Computed values

According to r2SCAN+SOC, p-type carriers in HgZnS2 in P-4m2 (remark: The undoped crystal's own electrons and holes change the coefficient by 10 μV/K or more up to 10¹⁸ per cm³ at 900 K, and the second set's often at heavier doping and lower temperature too. Those values hang on the gap, and on giving electrons and holes the same relaxation time. r2SCAN usually makes a gap too narrow. HSE06 gives these bands a gap of 1.54 eV) has a Seebeck coefficient at 900 K (doping 1e+18 per cm³) of 598 μV/K, a Seebeck coefficient at 900 K (doping 1e+19 per cm³) of 498 μV/K, a Seebeck coefficient at 900 K (doping 1e+20 per cm³) of 307 μV/K and a Seebeck coefficient at 900 K (doping 1e+21 per cm³) of 148 μV/K.
According to r2SCAN+U, La2NiCoO6 in R-3 (600 K) has a lattice thermal conductivity of 1.9 W/(m K), an isotopically pure lattice thermal conductivity of 1.9 W/(m K), a lattice thermal conductivity in 100 nm grains of 1.8 W/(m K), a lattice thermal diffusivity of 0.55 mm²/s, an isochoric heat capacity of 3.42 MJ/(m³ K) and a heat capacity weighted anharmonic linewidth percent of frequency of 6.9.
At the r2SCAN+rVV10 and PBEsol+U level, BaLa2MnSe5 in I4/mcm shows a highest polar longitudinal frequency of 295 cm-1.
At the r2SCAN+U level, MnGeO3 in C2/c (at 600 K) shows a frequency below which heat is carried (50%) of 64 cm-1 and a frequency below which heat is carried (90%) of 204 cm-1.
According to r2SCAN+rVV10, TlSbO2 in C2/c (300 K) has a lattice thermal conductivity (a) of 2.5 W/(m K), a lattice thermal conductivity (b) of 0.94 W/(m K) and a lattice thermal conductivity (c) of 3.5 W/(m K).
According to DFT (r2SCAN), TbGa3 in P63/mmc has a plasma energy (a) of 3.5 eV and a plasma energy (c) of 6.2 eV.
According to DFT (r2SCAN), MgZn2WO6 in R3 (at 300 K) has a lattice thermal conductivity of 2.7 W/(m K), an isotopically pure lattice thermal conductivity of 2.7 W/(m K), a lattice thermal conductivity in 100 nm grains of 2.0 W/(m K), a lattice thermal diffusivity of 0.90 mm²/s, an isochoric heat capacity of 2.98 MJ/(m³ K) and a heat capacity weighted anharmonic linewidth percent of frequency of 4.3.
According to r2SCAN+rVV10, AgGaTeSe in I212121 has an energy above hull of 15 meV/atom, a cohesive energy of 3.25 eV/atom, a density of 5.86 g/cm³ and a formation energy with spin-orbit coupling of -0.390 eV/atom.
According to DFT (r2SCAN), Na2UTe2O10 in C2/m (at 300 K) has a median free path (heat carriers) of 9.7 nm, a median speed (heat carriers) of 2.5 km/s and a median lifetime (heat carriers) of 4.5 ps.
According to DFT (r2SCAN), FeOSe in P21/c has a rms displacement along one axis at 0 K (Fe) of 0.048 Å, a rms displacement along one axis at 0 K (O) of 0.061 Å and a rms displacement along one axis at 0 K (Se) of 0.041 Å.
According to HSE06+SOC, NbRhGe in F-43m has a undoped carriers of each sign (900 K) of 4.1e+16 per cm³.
At the r2SCAN+SOC level, CuAs3O8 in C2/m (remark: The undoped crystal's own electrons and holes change the coefficient by 10 μV/K or more up to 10²⁰ per cm³ at 300 K, up to 10²¹ at 600 K and up to 10²¹ at 900 K, and the second set's often at heavier doping and lower temperature too. Those values, of which some even have their sign reversed, hang on the gap, and on giving electrons and holes the same relaxation time. r2SCAN usually makes a gap too narrow. HSE06 gives these bands a gap of 0.96 eV; The holes are so heavy that they may hop rather than move in bands, which the calculation assumes) shows a undoped Seebeck coefficient (best conducting, 300 K) of -203 μV/K, a undoped Seebeck coefficient (best conducting, 600 K) of -148 μV/K, a undoped Seebeck coefficient (best conducting, 900 K) of -137 μV/K, a undoped Seebeck coefficient (second, 300 K) of -190 μV/K, a undoped Seebeck coefficient (second, 600 K) of -148 μV/K and a undoped Seebeck coefficient (second, 900 K) of -128 μV/K.